{"compound": "Ba4MgZn3Al2", "space_group": "Cm", "method": "LDA", "electronic density of states near the Fermi level (within about 0.4 eV) [states/eV per atom]": 0.672, "ΔE_mix vs. Immm Ba2Zn2Al and Immm Ba2Mg2Al [meV/atom]": 5.243}
{"compound": "Na2SrPbI6", "space_group": "No. 146", "method": "PBEsol+D3", "lowest zone-centre optic mode frequency (negative when imaginary) [cm⁻¹]": 25.04}
{"compound": "CoIr3Sb4S4", "space_group": "No. 146", "method": "SevenNet-0 (machine-learned potential)", "lowest zone-centre optic mode frequency (negative when imaginary) [cm⁻¹]": 63.42}
{"compound": "NbMo5Ir2", "space_group": "No. 115", "method": "MACE-MPA-0 (machine-learned potential)", "B_0 [GPa]": 227}